First-principles data

Compound  Space group  System  Theory  Remark  Result
gaseous La(OtBu)3  -  -  PBE0-D3(BJ)  -  dipole moment 2.92 D; HOMO energy -6.99 eV; calculated HOMO-LUMO gap 5.81 eV; zero-point energy 981.4 kJ/mol; standard entropy at 298 K 681 J/(mol K); harmonic wavenumber of the strongest infrared band 1014 cm-1
adsorbate-free Si(001)-(2×1)  -  reaction SiH3CH3(g) → SiH2CH3* + H* (dissociative adsorption) at facing atoms of two dimer rows (bare Si and bare Si), A = 2.36 nm² per surface cell  transition-state theory on rev-vdW-DF2//r2SCAN+rVV10  r2SCAN+rVV10 missed its lab check on barriers; a lower path may exist; a state with two lone dangling bonds may have a lower, spin-polarized form  log10 of the rate constant of crossing the barrier in s⁻¹ (from the adsorbed state, 800 °C) 11.8; log10 of the rate constant of crossing the barrier in s⁻¹ (from the adsorbed state, 1000 °C) 11.9
an adlayer of CH3O on Co/Si-terminated CoSi(100)  -  1.17 nm² cell  optB88-vdW//rev-vdW-DF2  not checked against measurements; the surface itself rearranges; lies above a mixture of thinner and denser layers in rev-vdW-DF2  mean formation energy per adsorbate (7.7 per nm², against CH4(g), H2O(g) and H2(g)) 0.30 eV
Ru(0001) (clean surface)  -  reaction Hf(NMe2)4 → C8H23HfN4* + H* (by C-H scission; Hf(NMe2)4 = tetrakis(dimethylamido)hafnium) at a full inhibitor layer of benzotriazole (bound by benzotriazole → C6H5N3*; 1.9 per nm²), in-plane cell area 1.57 nm², pressure of the gas 10 Pa  transition-state theory on rev-vdW-DF2//r2SCAN+rVV10  not checked against measurements; assumes that the H is carried off; with estimated vibrations  log10 of the net rate per site in s⁻¹, ignoring competing reactions (150 °C) -1.5; log10 of the net rate per site in s⁻¹, ignoring competing reactions (250 °C) -2.5; log10 of the net rate per site in s⁻¹, ignoring competing reactions (350 °C) -3.2
wurtzite AlN with a Sc cation site fraction of 33.3% and every dopant column along c fully occupied  -  mechanically free, Al32Sc16N48 cell, homogeneous polarity inversion along the layered hexagonal pathway  r2SCAN  not checked against measurements  switching barrier 119.1 meV per formula unit; energy of the reversed state relative to the start, with the dopants left in place 0.0 meV per formula unit
HfO2 (Pca2₁)  -  pinned to the (111) surface mesh of the polar phase at 0% biaxial strain, own lowest-energy film orientation  r2SCAN+rVV10  -  effective coordination number of Hf 6.8; mean bond length of Hf 2.132 Å; effective coordination number of O 3.4; mean bond length of O 2.131 Å
bare Mo(110)  -  reaction PhSH → S* + C6H5* + H* (in which further bonds part too; PhSH = benzenethiol), 1.12 nm² cell  rev-vdW-DF2//r2SCAN+rVV10  r2SCAN+rVV10 missed its lab check on barriers  activation barrier (from the adsorbed state) 0.44 eV; transition-state energy (relative to the separated reactants) -3.00 eV
one Ar atom on free-standing graphene with a 21.8° tilt boundary of pentagons and heptagons  -  -  transition-state theory on RPBE-D3(0) on r2SCAN+rVV10 geometries  not checked against measurements; bonds of the sheet break open; rough, by a factor of ten or more; no tunnelling  log10 of the rate of crossing the barrier through the sheet in s⁻¹ (per opening, from the gas at 1 bar, 25 °C) -242.3; log10 of the rate of crossing the barrier through the sheet in s⁻¹ (per opening, from the gas at 1 bar, 400 °C) -104.2
H-covered Ir(100) at a coverage of 27.2 H atoms/nm², starting from the clean surface  -  removal of one surface atom as Ir(g), surface area of 1.18 nm² per cell  rev-vdW-DF2//r2SCAN+rVV10  not checked against measurements; an upper bound  removal energy (at the easiest site found, with any ligands taken from the surface) 8.70 eV
dissociation of SiHN(C(CH3)(NCH(CH3)2))(CH(CH3)2)* into SiN(C(CH3)(NCH(CH3)2))(CH(CH3)2)* and H* on the Si-terminated NiSi2(111) surface  -  -  harmonic transition-state theory on r2SCAN+rVV10//rev-vdW-DF2  the same calculation in rev-vdW-DF2 missed its lab check on barriers  log10 of the forward rate constant in s⁻¹ (200 °C) 8.9; log10 of the forward rate constant in s⁻¹ (300 °C) 9.6; log10 of the forward rate constant in s⁻¹ (400 °C) 10.0; log10 of the backward rate constant in s⁻¹ (300 °C, per site at unit coverages) 8.1
4H-SiC  -  O in an interstitial position, total magnetic moment 1 μB for q = -1 and 0 μB for q = -2, metastable configuration at q = -1  HISS  one charge is never the lowest (negative U); such values missed their lab check  relaxation energy (charge -1, from the geometry of charge -2) 0.73 eV; Huang Rhys factor (charge -1, from the geometry of charge -2) 21; effective phonon energy (charge -1, along the -1/-2 configuration coordinate) 32 meV; relaxation energy (charge -2, from the geometry of charge -1) 1.92 eV; Huang Rhys factor (charge -2, from the geometry of charge -1) 29; effective phonon energy (charge -2, along the -1/-2 configuration coordinate) 65 meV
Cu3Au-type TiIr3  -  J ⟂ [10-1] within the (111) surface plane, single crystal, Fuchs-Sondheimer-type diffuse surfaces with p = 0  r2SCAN + a Boltzmann size-effect model  not checked against measurements; its bulk resistivity comes from a calculation that missed its lab check  square-wire resistivity at 295 K (5 nm wide) 28.5 μΩ cm; square-wire resistivity at 295 K (10 nm wide) 20.5 μΩ cm; square-wire resistivity at 295 K (20 nm wide) 16.4 μΩ cm
otherwise H-covered Si(001)-2×1 with rebonded SB steps  -  reaction PH3(g) → PH2* + H* (dissociative adsorption; PH2 goes to the Si atom and H to the Ge atom) at two neighbouring rebonded atoms at a step's foot (bare Si and bare Ge), 4.73 nm² cell  transition-state theory on RPBE//r2SCAN+rVV10  r2SCAN+rVV10 missed its lab check on barriers  log10 of the rate constant of crossing the barrier in s⁻¹ (from the adsorbed state, 400 °C) 11.2; log10 of the rate constant of crossing the barrier in s⁻¹ (from the adsorbed state, 600 °C) 11.5; log10 of the rate constant of crossing the barrier in s⁻¹ (from the adsorbed state, 800 °C) 11.6; log10 of the rate constant of crossing the barrier in s⁻¹ (from the adsorbed state, 1000 °C) 11.7
monoclinic ZrO2  P21/c  interstitial Zr, charge 0  r2SCAN  -  Bader charge of Zr (one atom 0.0 Å from the defect's centre) 1.55 e; Bader charge of O (one atom 2.1 Å from the defect's centre) -1.34 e; Bader charge of O (mean over 2 atoms 2.2 Å from the defect's centre) -1.37 e; Bader charge of O (one atom 2.3 Å from the defect's centre, the lower in value of 2 sorts there) -1.39 e; Bader charge of O (one atom 2.3 Å from the defect's centre, the higher in value of 2 sorts there) -1.33 e; Bader charge of O (mean over 2 atoms 2.4 Å from the defect's centre) -1.36 e
ion-pair dissociation channel e⁻ + C2F2 → CF⁻ + CF⁺ + e⁻ (gas phase)  -  parent molecule: difluoroacetylene  r2SCAN-D4//ωB97X-D3(BJ)  not checked against measurements  thermochemical threshold energy at 0 K 13.64 eV
diamond-cubic Ge  Fd-3m  Ru on Ge's site  DD-RSH-CAM  an unsure finite-size correction; unreliable, as a larger cell changes the relaxation energy greatly; this method missed its lab check on levels  mean phonon energy (hole capture at charge -1) 21 meV